{"formula": "LaHI2", "case": "sheet", "xc": "r²SCAN", "IP [eV]": 6.77}